{"compound": "C18H10Cl8CuF4N2S2", "space_group": "P-1", "method": "r2SCAN+rVV10 shifted to the HSE06 gap", "E_onset (direct absorption, α = 1/μm) [eV]": 4.11, "computed offset of the absorption onset above the band gap [eV]": 0.86, "E_onset (direct absorption, α = 10/μm) [eV]": 4.77, "α_direct at λ = 589 nm [per μm]": 0.00, "ideal solar cell efficiency for a 0.5 μm thick absorber with direct absorption only [%]": 0.3}
{"compound": "C13H11N3O2", "space_group": "P-1", "method": "r2SCAN+rVV10", "closest H–N contact distance [Å]": 1.01, "closest C–H contact distance [Å]": 1.08, "closest C–N contact distance [Å]": 1.16, "closest C–O contact distance [Å]": 1.22, "first-neighbor distance r(C–C) [Å]": 1.37}
{"compound": "O4SrTm2", "space_group": "Pnma", "method": "r²SCAN", "average Bader volume per Sr atom [Å³]": 16.0, "average Bader volume per Tm atom [Å³]": 12.2, "average Bader volume per O atom [Å³]": 14.3}
{"compound": "Rb2SiTe3", "space_group": "C2/m", "method": "HSE", "computed direct band gap [eV]": 1.70, "computed Eg^SOC [eV]": 1.54, "computed min. direct gap (incl. SOC) [eV]": 1.64}
{"compound": "Ca3PdSn5", "space_group": "P-62m", "method": "r²SCAN", "interband ε2 at 0.5 eV": 46, "interband ε2 at 0.75 eV": 24, "interband ε2 at 1 eV": 26, "interband ε2 at 1.25 eV": 29, "interband ε2 at 1.5 eV": 28, "interband ε2 at 2 eV": 21}
{"compound": "Ca6IrSr", "space_group": "C2/c", "method": "r²SCAN", "elastic modulus c44 [GPa]": 9.7, "elastic modulus c55 [GPa]": 8.7, "elastic modulus c66 [GPa]": 8.2, "elastic modulus c15 [GPa]": -3.0, "elastic modulus c25 [GPa]": 0.7, "elastic modulus c35 [GPa]": 3.4}
{"compound": "Ce3NiSi3", "space_group": "Imm2", "method": "r²SCAN", "DOS at EF [per eV per atom]": 1.09}
{"compound": "beta-O2Re", "method": "r²SCAN", "mean Bader charge on rhenium atoms [e]": 2.16, "mean Bader charge on oxygen atoms [e]": -1.08}
{"compound": "C16H20MnN2O18", "space_group": "P-1", "method": "r2SCAN+U+rVV10", "average spin moment per Mn atom including induced moments [μB]": 5}
{"compound": "F2Mn2O", "space_group": "P1", "method": "r2SCAN+U shifted to the HSE06 gap", "refractive index extrapolated to infinite wavelength": 1.70, "high-frequency dielectric constant": 2.89, "refractive index n (λ = 589 nm)": 1.73, "static electronic birefringence": 0.009, "birefringence value (Δn) at λ = 589 nm": 0.010, "reciprocal dispersive power": 30}
{"compound": "O6PbPuRh", "space_group": "P-31c", "method": "r2SCAN+U", "mean Bader charge on lead atoms [e]": 1.57, "mean Bader charge on rhodium atoms [e]": 1.47, "mean Bader charge on plutonium atoms [e]": 2.67, "mean Bader charge on oxygen atoms [e]": -0.95}
{"compound": "Ca2MnN4W", "space_group": "Pmn2_1", "method": "r2SCAN shifted to the HSE06 gap", "index of refraction along a at a wavelength of 589 nm": 2.62, "refractive index nb at 589 nm": 2.45, "nc(589 nm)": 2.60}
{"compound": "(H3O)2SiF6·2H2O", "space_group": "P2_1/c", "method": "r2SCAN+rVV10", "distance to the convex hull [meV atom⁻¹]": 0.0, "cohesive energy of the solid [eV/atom]": 3.94, "density [g/cm3]": 2.05}
{"compound": "O4PuTl2", "space_group": "C2/m", "method": "r²SCAN", "net spin moment [μB per atom]": 0.00}
{"compound": "C8HCsN4O2", "space_group": "P-1", "method": "r2SCAN+rVV10", "closest N–H contact distance [Å]": 1.03, "closest C–N contact distance [Å]": 1.16, "closest C–O contact distance [Å]": 1.21, "first-neighbor distance r(C–C) [Å]": 1.39, "closest Cs–O contact distance [Å]": 3.16}
{"compound": "ScTiTa2C4", "space_group": "P2/m", "method": "r²SCAN", "unscreened plasma frequency [eV]": 5.29, "rms band velocity at the Fermi level [×10⁵ m/s]": 7.78, "ρλ [×10⁻¹⁶ Ω m²]": 13.8, "smallest intraband plasma frequency [eV]": 5.22, "Drude plasma energy (maximum over directions) [eV]": 5.37, "ρ × λ (best axis) [×10⁻¹⁶ Ω m²]": 13.4}
{"compound": "Ba2Cu4Ge3Sn", "space_group": "P-4m2", "method": "r²SCAN", "hyperbolic bandwidth [eV]": 0.00, "⟨ε2^inter⟩ (800–2500 nm)": 23}
{"compound": "GaIr2Mn4Si", "space_group": "P-4m2", "method": "r²SCAN", "ρ × λ (worst axis) [×10⁻¹⁶ Ω m²]": 29.6, "spin polarization of the current [%]": 78}
{"compound": "CuPd8", "space_group": "I4/mmm", "method": "r²SCAN", "volume per atom [Å³ per atom]": 14.6}
{"compound": "C6H14Cl2CuN6O4", "space_group": "P2_1/c", "method": "r2SCAN+rVV10", "density of states effective mass for electrons [mₑ]": 11, "effective DOS Nc (T = 300 K) [per cm³]": 9.6e+20, "separation between the lowest conduction band and the next one of the same spin [eV]": 0.00, "E_CBM(opposite spin) − E_CBM [eV]": 2.92, "mh [mₑ]": 13, "hole density-of-states effective mass [mₑ]": 6.8}
{"compound": "FeNa3O3", "space_group": "P2_1/c", "method": "r²SCAN", "average spin moment per Fe atom including induced moments [μB]": 4.78}
{"compound": "ScGaTe3", "space_group": "Pnma", "method": "r2SCAN+rVV10", "distance to the convex hull [meV atom⁻¹]": 0.0, "cohesive energy of the solid [eV/atom]": 3.87, "density [g/cm3]": 5.24, "formation enthalpy with spin-orbit coupling [eV/atom]": -0.911}
{"compound": "Cu2Ga3La", "space_group": "P6/mmm", "method": "r²SCAN", "interband ε2 at 0.5 eV": 23, "interband ε2 at 0.75 eV": 20, "interband ε2 at 1 eV": 29, "interband ε2 at 1.25 eV": 35, "interband ε2 at 1.5 eV": 39, "interband ε2 at 2 eV": 23}
{"compound": "AuLaO2", "space_group": "R-3m", "method": "r2SCAN shifted to the HSE06 gap", "E_onset (direct absorption, α = 1/μm) [eV]": 3.91, "computed offset of the absorption onset above the band gap [eV]": 0.19, "E_onset (direct absorption, α = 10/μm) [eV]": 4.25, "α_direct at λ = 589 nm [per μm]": 0.00, "ideal solar cell efficiency for a 0.5 μm thick absorber with direct absorption only [%]": 0.1}
{"compound": "LaYRhGa", "space_group": "Amm2", "method": "r²SCAN", "interband ε2 at 0.5 eV": 39, "interband ε2 at 0.75 eV": 27, "interband ε2 at 1 eV": 22, "interband ε2 at 1.25 eV": 32, "interband ε2 at 1.5 eV": 25, "interband ε2 at 2 eV": 18}
{"compound": "RbCoCr2O8", "space_group": "P-1", "method": "r2SCAN+U shifted to the HSE06 gap", "E_onset (direct absorption, α = 1/μm) [eV]": 3.23, "computed offset of the absorption onset above the band gap [eV]": 0.19, "E_onset (direct absorption, α = 10/μm) [eV]": 3.52, "α_direct at λ = 589 nm [per μm]": 0.00, "ideal solar cell efficiency for a 0.5 μm thick absorber with direct absorption only [%]": 2.3}
{"compound": "CoSnTeO6", "space_group": "P-31c", "method": "r2SCAN+U", "Co 3d orbital occupancy per atom": 7.1, "occupied Co 3d band centre relative to the VBM [eV]": -2.28, "Sn 5s orbital occupancy per atom": 0.6, "occupied Sn 5s band centre relative to the VBM [eV]": -6.64, "Sn 5p orbital occupancy per atom": 0.9, "occupied Sn 5p band centre relative to the VBM [eV]": -4.23}
{"compound": "CdNa2S4Sn", "space_group": "I-4", "method": "HSE", "computed direct band gap [eV]": 2.97, "computed Eg^SOC [eV]": 2.97, "computed min. direct gap (incl. SOC) [eV]": 2.97}
{"compound": "Li2Cu2NpTe4", "space_group": "C2/m", "method": "r2SCAN+rVV10", "saturation magnetization [T]": 0.17, "spin polarization at the Fermi level [%]": 68}
{"compound": "ClCr3I6Te", "space_group": "P3m1", "method": "HSE", "computed direct band gap [eV]": 1.83, "computed Eg^SOC [eV]": 1.34}
{"compound": "Fe4La3Si4", "space_group": "I-43m", "method": "r²SCAN", "closest Fe–Si contact distance [Å]": 2.37, "closest La–Si contact distance [Å]": 3.06}
{"compound": "Ag2AuCa", "space_group": "P2_1/c", "method": "r²SCAN", "mean Bader charge on calcium atoms [e]": 1.43, "mean Bader charge on silver atoms [e]": -0.28, "mean Bader charge on gold atoms [e]": -0.86}